Compound & Case & Functional & Remark & C_Q(⁶⁷Zn) [MHz] \\
\hline
underdense amorphous InGaZnO$_{4}$ of density 4.75 g/cm³ & Zn atom (bonded to 4 O; 3.71 Å from the defect) at an O vacancy holding one H (charge +1; as H on metal; the missing O was bonded to 2 Ga and 1 Zn; nearest metals Zn at 2.0 Å, Ga at 2.5 Å, Ga at 3.3 Å, In at 3.6 Å and In at 3.7 Å) & LAK on r2SCAN geometries & such values missed their lab check; a learned potential made the glass; includes a lasting rearrangement of the glass; the sign means little, as η is near 1 & -28.3 \\